DFT results

Electrons in Rb2LiPO4 [Cmc21] was studied in r2SCAN + spin-orbit coupling, where its Seebeck coefficient α for a doping density of 1e+18/cm³ at 900 K equals -538 μV K⁻¹, its Seebeck coefficient α for a doping density of 1e+19/cm³ at 900 K equals -342 μV K⁻¹ and its Seebeck coefficient α for a doping density of 1e+20/cm³ at 900 K equals -159 μV K⁻¹.
Sr$_{2}$Pd$_{4}$Ga$_{3}$Al [P-4m2] was studied in DFT (r2SCAN), where its Drude plasma energy equals 4.9 eV, its rms Fermi velocity √⟨v_F²⟩ equals 0.61 ×10⁶ m/s, its sum of the spin-up and spin-down DOS at the Fermi energy equals 0.50 per eV per atom, its λ$_{ep}$ equals 0.58, its transport e-ph coupling strength (λ$_{tr}$) equals 0.60 and its λ$_{tr}$-weighted median phonon energy equals 8.1 meV.
Within DFT (r2SCAN), Zn$_{3}$Ti$_{2}$O$_{7}$ [Cmc2$_{1}$] is found to have an rms displacement of O along the a axis at 298 K of 0.082 angstrom, a r.m.s. amplitude of vibration of oxygen parallel to the b axis at 298 K of 0.078 angstrom and a root-mean-square displacement of oxygen along the c axis at 298 K of 0.081 angstrom.
Within HSE06 + spin-orbit coupling, electron transport in magnesium orthostannate [Pbam] is found to have a largest ratio of power factor to scattering time at 300 K of 2.4 ×10¹⁰ W/(m K² s), a largest ratio of power factor to scattering time at 600 K of 6.6 ×10¹⁰ W/(m K² s) and a largest ratio of power factor to scattering time at 900 K of 12 ×10¹⁰ W/(m K² s).
Within r2SCAN + spin-orbit coupling, electron transport in Cu$_{2}$CdSiTeS$_{3}$ [Cm] is found to have a Seebeck coefficient α for a doping density of 1e+18/cm³ at 300 K of -292 μV K⁻¹, a Seebeck coefficient α for a doping density of 1e+19/cm³ at 300 K of -122 μV K⁻¹ and a Seebeck coefficient α for a doping density of 1e+20/cm³ at 300 K of -49 μV K⁻¹.
Within DFT (r2SCAN), lanthanum indate [P2$_{1}$/m] (at 300 K) is found to have a κ$_{L}$ of 6.3 W/m-K, a monoisotopic lattice thermal conductivity of 6.3 W/m-K, a lattice thermal conductivity κ$_{L}$ for 100 nm grains of 3.9 W/m-K, a thermal diffusivity of the lattice of 3.0 mm²/s, a volumetric heat capacity at constant volume of 2.11 MJ/(m³ K) and an anharmonic linewidth/frequency (heat-capacity-weighted, %) of 2.7.
Within r2SCAN+U, K$_{4}$Fe$_{2}$O$_{5}$ [P2$_{1}$/c] is found to have an rms displacement of O along the a axis at 298 K of 0.115 angstrom, a r.m.s. amplitude of vibration of oxygen parallel to the b axis at 298 K of 0.109 angstrom and a root-mean-square displacement of oxygen along the c axis at 298 K of 0.108 angstrom.
Within DFT (r2SCAN), epsilon-InSe [P-6m2] is found to have a temperature coefficient of the conduction band edge at 300 K (fixed lattice) of -0.27 meV/K, a CBM ZPR (fixed lattice) of -25 meV and a conduction band edge shift at 300 K (fixed lattice) of -91 meV.
Within DFT (r2SCAN), ScGa$_{2}$ [Imma] is found to have a wavenumber shift per unit pressure of the highest-lying mode of 5.3 cm-1/GPa, a mode Grüneisen parameter γ(ω$_{max}$) of 1.96, a lowest mode gamma of vibrations at 50 cm-1 or higher of 0.9 and a modulus of volume elasticity of 89 GPa.
Electron transport in Sr$_{2}$Pb [Pnma] was studied in HSE06 + spin-orbit coupling, where its Seebeck coefficient α for a doping density of 1e+18/cm³ at 900 K equals -137 μV K⁻¹, its Seebeck coefficient α for a doping density of 1e+19/cm³ at 900 K equals -181 μV K⁻¹ and its Seebeck coefficient α for a doping density of 1e+20/cm³ at 900 K equals -184 μV K⁻¹.
Within PBEsol + spin-orbit coupling, Hf3C2N [Immm] is found to have a plasma energy ħω_p along a of 5.6 eV, a plasma frequency along the b axis of 6.0 eV and a ħω_p,c of 5.5 eV.
RbLaMo2O8 [P4/nnc] was studied in DFT (r2SCAN), where its mean vibrational wavenumber of the Rb sublattice equals 72 cm^-1, its mean vibrational wavenumber of the La sublattice equals 130 cm^-1, its mean vibrational wavenumber of the Mo sublattice equals 291 cm^-1 and its mean vibrational wavenumber of the O sublattice equals 422 cm^-1.